At the GGA-PBEsol level, rhombohedral ordered AlP0.5As0.5 (R3m) (remark: without LO-TO splitting) shows an ω_max(Γ) of 417 cm⁻¹.
At the PET-OMat-S (machine-learned potential) level, rhombohedral ordered Sc0.5Al0.5N (R-3m) (+3% strain along [11-20], no Poisson relaxation) (remark: without LO-TO splitting) shows an ω_max(Γ) of 645 cm⁻¹.